[transition-state theory on optB88-vdW//r2SCAN+rVV10 (no better than guessing on published processes)] Mo(110) (bare) versus a-HfO₂ with 6.7 F nm⁻², initial uptake of MoCl5 with no inhibitor, precursor at 10 Pa (remark: r2SCAN+rVV10 missed its lab check on sticking probabilities; first steps on ideal surfaces, not a film's selectivity; one patch of a glass that a learned potential made; the slab has a lower form; this approach missed its lab check on selectivity; uptake on Mo(110) may be too high; uptake on fluorinated HfO2 may be too low): log10 of the uptake rate on Mo(110) over that on fluorinated HfO2 (250 °C) = 0.1